Simulation summary

With r2SCAN, we obtain for CeNiGa [P-62m, no. 189] a reflectance (λ = 450 nm) of 53 %, a reflectance (λ = 550 nm) of 50 %, a reflectance (λ = 633 nm) of 53 % and a reflectance (λ = 650 nm) of 55 %.
Calculations on Y5HfP6 [C2/m, no. 12] with r2SCAN yield a first-neighbor distance r(Hf–P) of 2.70 Å and a first-neighbor distance r(Y–P) of 2.79 Å.
With r²SCAN+U, we obtain for FrZnNiF6 [Imma] a conduction-band effective mass of 7.00 m_e.
Calculations on ThPtIn [P-62m] with r2SCAN yield an elastic modulus c11 of 178 GPa, an elastic modulus c12 of 72.1 GPa, an elastic modulus c13 of 109 GPa, an elastic modulus c33 of 181 GPa and an elastic modulus c44 of 56.2 GPa.
With r²SCAN+rVV10, we obtain for CdZnCl4 [C2/m, no. 12] a calculated energy gap of 4.43 eV.
With r2SCAN, we obtain for SrIn2(P2O7)2 [C2/c, no. 15] an energy above the convex hull of 0.0 meV per atom, a cohesion energy of 5.33 eV atom⁻¹ and a D_calc of 4.02 g cm⁻³.
With r2SCAN, we obtain for Ba4Rh3C5 [C2/m, no. 12] a wavelength of the dip in reflectivity of 720 nm and a dip reflectivity R_dip of 29 %.
With r2SCAN, we obtain for CrPd2 [Immm, no. 71] a magnetic moment per atom of 0.00 μB/atom.
With r2SCAN, we obtain for FeCuZn [I4mm] an unscreened free-electron (Drude) plasma energy of 7.03 eV, a first (lowest) plasmon energy of 12.71 eV, a localized surface plasmon resonance quality factor −ε1/ε2 at 633 nm of 0.76, an αs (opaque sample) of 32 %, a visible transmittance T_vis at a film thickness of 10 nm of 40 % and an energy width ΔE of the hyperbolic window of 0.00 eV.
With r²SCAN+rVV10, we obtain for C4H12N2O13Si6 [C2/c, no. 15] a conduction-band effective mass of 0.67 m_e.
With r²SCAN+rVV10, we obtain for Rb2LaCeS4 [P2/m, no. 10] a magnetic moment per atom of 0.12 μB/atom.
Calculations on Cs2NbCl5F [I4mm, no. 107] with r²SCAN+rVV10 yield an average net Bader charge per Cs atom of 0.88 e, an average net Bader charge per Nb atom of 2.31 e, an average net Bader charge per Cl atom of -0.68 e and an average net Bader charge per F atom of -0.68 e.
Calculations on Ca2MgPt7P3 [I-4m2] with r2SCAN yield an interband ε2 at 3 eV of 12 and an interband ε2 at 5 eV of 6.8.
Calculations on MoPd3Pt12 [P4/mmm, no. 123] with r2SCAN yield an avg. Bader vol. (Mo) of 11.9 Å3, an avg. Bader vol. (Pd) of 13.6 Å3 and an avg. Bader vol. (Pt) of 15.8 Å3.
Calculations on C5H6O4S3 [C2/c, no. 15] with r²SCAN+rVV10 yield a shear modulus of 8.8 GPa, an elastic modulus of 22.7 GPa, a Poisson's ratio of 0.29, a D_calc of 1.86 g cm⁻³, a bulk modulus of elasticity of 17.6 GPa and an A^U of 0.78.
With r²SCAN+rVV10, we obtain for yttrium monocarbide [C2/m, no. 12] a volume scaling exponent of the magnetic moment of -6.43 and a bulk modulus of elasticity of 60.4 GPa.